DFT results

Crystal & System & Method & Remark & Result \\
\hline
Cp adsorbed on Cu(111) & - & rev-vdW-DF2 & - & shortest bond from adsorbate C to surface Cu 2.18 Å; longest C-C bond length within the adsorbate 1.45 Å \\
substitutional Ti at the Al site of the Σ5 (210)[001] symmetric tilt grain boundary in CsCl-type RuAl & most open Al substitutional site, solute coverage 1/1.19 nm⁻² & r2SCAN & not checked against measurements & segregation energy from a substitutional site in bulk RuAl (negative if bound) 0.00 eV \\
a single W adatom on Si(100)-(2×1), with one H on each dimer atom & - & r2SCAN+rVV10 & the adatom is metastable, as it's lower once it enters or rearranges the surface; it lies within the top layers, so is no ordinary adatom; it has partly or wholly broken a bond of the surface & distance to the nearest H atom (at its lowest site) 1.72 Å; height above the clean surface's outermost atom (at its lowest site) -1.34 Å; magnitude of its Hirshfeld spin moment (at its lowest site) 0.00 μB \\
bare WC(0001), ending in W & ordered monolayer of the thiol C10H5F17S (R-SH → RS* + ½ H2, R = 1H,1H,2H,2H-perfluorodecyl), 2.28 molecules per square nanometre, with 1 in the computational cell & rev-vdW-DF2 & - & number of gauche bonds in the tails 0 per cell; mean number of bonds to the surface 3 per molecule; mean bond length from the molecule's S to the surface's W 2.53 Å \\
N-terminated ε-TaN(101̄1) with one Ta atom 0.6 Å below the surface replaced by In & indium relaxes away from the ideal site & RPBE on rescaled rev-vdW-DF2 geometries & the same calculation in rev-vdW-DF2 missed its lab check on pure metals; reference state: metastable, as a structure with a displaced host atom lies lower & segregation energy (from the like site 3.7 Å deep, negative if this site is favored) -3.93 eV \\
SiH₃N(CH₃)₂* → SiH₂N(CH₃)₂* + H* elementary reaction on Si-terminated PtSi ((011) facet, axes b < a < c) with an Pt precoverage of 17.7 per nm² & surface cell area 1.58 nm² & r2SCAN+rVV10//rev-vdW-DF2 & the same calculation in rev-vdW-DF2 missed its lab check on clean surfaces' barriers; the saddle has no imaginary mode on a rigid slab; it binds differently on the clean surface & energy of the transition state less that on the clean surface, both relative to the gas -0.18 eV \\
reactant complex of the gas-phase oxygen transfer RhCl(PF₃)₂ + N₂O → RhOCl(PF₃)₂ + N₂ & multiplicity: singlet & ωB97M-V//ωB97X-D3(BJ) & not checked against measurements & enthalpy at 298 K relative to the separated reactants -57.7 kJ/mol \\
aqueous Si-O scission with H₃PO₄ as the etching species (Si(OH)₃-OSi(OH)₂F cluster for SiO₂) & associative attack at 1 molar etchant, with 3 more water molecules included explicitly & LC-ωPBE-D3(BJ)/SMD//B3LYP-D4 & this method missed its lab check; the change with temperature is unreliable & log10 of the Eyring rate per bond in s⁻¹ (80 °C, 1 mol/L of etchant) 0.9; log10 of the Eyring rate per bond in s⁻¹ (160 °C, 1 mol/L of etchant) 0.8 \\